{"formula": "stannite Cu2ZnSiTe4", "sg": "I-42m", "case": "temperature: 300, mass of: Te, mass: 55.5", "xc": "Boltzmann equation in r²SCAN, with Te's mass set to 55.5", "coherence fraction κ_C/(κ_P + κ_C) at 300 K from r2SCAN BTE calculations with one element's mass modified [%]": 1.24, "Γ_4ph/Γ_total of heat-carrying phonons at 300 K (r2SCAN, BTE, mass of one element changed) [%]": 11.6, "phonon mean free path at 50% cumulative lattice thermal conductivity at 300 K (BTE, r2SCAN, one element's mass changed) [nm]": 297.4, "κ_L along a at 300 K (BTE, r2SCAN, one element's mass modified) [W/mK]": 8.77, "r2SCAN lattice thermal conductivity κ_lat in the b direction at 300 K from the Boltzmann transport equation with one element's mass altered [W/mK]": 8.77, "lattice thermal conductivity along the c axis at 300 K (BTE, r2SCAN, one element's mass modified) [W/mK]": 7.48}
{"formula": "Mg2HgCdS4", "sg": "I-42m", "case": "temperature: 300, mass of: Cd, mass: 173.0", "xc": "Boltzmann equation in r²SCAN, with Cd's mass set to 173", "coherence fraction κ_C/(κ_P + κ_C) at 300 K from r2SCAN BTE calculations with one element's mass modified [%]": 3.09, "Γ_4ph/Γ_total of heat-carrying phonons at 300 K (r2SCAN, BTE, mass of one element changed) [%]": 22.1, "phonon mean free path at 50% cumulative lattice thermal conductivity at 300 K (BTE, r2SCAN, one element's mass changed) [nm]": 17.2, "κ_L along a at 300 K (BTE, r2SCAN, one element's mass modified) [W/mK]": 4.82, "r2SCAN lattice thermal conductivity κ_lat in the b direction at 300 K from the Boltzmann transport equation with one element's mass altered [W/mK]": 4.82, "lattice thermal conductivity along the c axis at 300 K (BTE, r2SCAN, one element's mass modified) [W/mK]": 2.11}